Calculated properties

Compound	Symmetry	System	Method	Work function [eV]
MnRh5In4	P4/mmm	(101)-oriented surface, 6.2 Å thin film	GGA-PBEsol	4.0
V3Cr5	P4/mmm	(110)-oriented surface, 4.0 Å thin film	HISS	4.6
Ti3WRu2	-	(110)-oriented slab, approx. thickness 9 Å, Pt instead of the outermost Ru	MS-B86bl	4.4
Ru2CoNiGe4	Cm	(010) surface, 5.6 Å film	GGA-PBEsol	4.8
V2ZnN	P63/mmc	(10-10) surface, 12.4 Å film	AM05	3.5
SrSc4Zn5	-	(110)-oriented slab, thickness t ≈ 7 Å (ordered-cell indices)	GGA-PBEsol	3.6
SrMg2Rh2	P4/mbm	(100)-oriented surface, 7.8 Å thin film	DFT-LDA	4.0
TiNbNi2Zn2	P-3m1	(11-20)-oriented surface, 8.5 Å thin film	r²SCAN	4.8